First-principles data

Y3RuO7 [#38] / DFT-r2SCAN / bulk over shear modulus 1.71 / longitudinal sound speed 6.48 km/s / transverse sound speed 3.72 km/s / mean sound speed 4.13 km/s / Debye temperature 526 K / minimum lattice thermal conductivity 1.4 W/(m K)
ScTaRu2 [P4/mmm] / DFT-r2SCAN / states at the Fermi level per eV per atom of its element (Sc 3d) 0.12 / states at the Fermi level per eV per atom of its element (Ta 5d) 0.18 / states at the Fermi level per eV per atom of its element (Ru 4d) 0.12
Pd3AuZn4 [#123] / DFT-r2SCAN / interband ε2 (3 eV) 6.6 / interband ε2 (5 eV) 5.7
LaPdAg [Pmma] / DFT-r2SCAN / states at the Fermi level 0.60 per eV per atom
Ba2Cu2Ga [#71] / DFT-r2SCAN / electrons per atom (filled shells, Ba 5p) 6.0 / band centre from the Fermi level (filled shells, Ba 5p) -14.21 eV / electrons per atom (filled shells, Cu 3d) 9.8 / band centre from the Fermi level (filled shells, Cu 3d) -2.98 eV / electrons per atom (filled shells, Ga 4s) 1.6 / band centre from the Fermi level (filled shells, Ga 4s) -6.19 eV
NiIr3 [#139] / DFT-r2SCAN / states at the Fermi level 1.00 per eV per atom
K3WO(SH)S3 [#31] / r2SCAN+rVV10 / electrons per atom (filled shells, H 1s) 0.8 / band centre from the valence band top (filled shells, H 1s) -6.43 eV / electrons per atom (filled shells, S 3p) 4.8 / band centre from the valence band top (filled shells, S 3p) -1.47 eV
SrY4Zn5 [#123] / DFT-r2SCAN / mean interband ε2 from 800 to 2500 nm 23